compound & symmetry & method & permittivity at 633 nm (ε1) & permittivity at 633 nm (ε2) \\
\hline
YPdPtIn & P-3m1 & r2SCAN & -3.8 & 11 \\
LuAuSi & P-6m2 & r2SCAN & 4.5 & 22 \\
Mg5AgZn4 & P4/mmm & r2SCAN & -31 & 11 \\
CaIr2Zn3 & Cmcm & r2SCAN & -0.74 & 12 \\
La3Al2Si4 & C2/m & r2SCAN & -5.7 & 14 \\
La2Sc3 & R-3m & r2SCAN & -9.6 & 22 \\
Pd2Cu2AgAu2 & C2/m & r2SCAN & -8.2 & 14 \\
AgIn3Sn2 & Cmmm & r2SCAN & -40 & 23 \\